DFT-HSE06 gives trigonal ordered In₀.₂₅Ga₀.₂₅Al₀.₅P [No. 156] (P3m1 order with 10% unlike pairs) (remark: doubtful: it includes the strain energy of another functional's geometry) an energy relative to the P3m1 order with 40% unlike pairs of -0.116 meV/atom. DFT-PBEsol predicts that HgZnSSe [P3m1, No. 156] (-0.8% (0001) biaxial strain) has a strain normal to the (0001) plane of 0.591 %.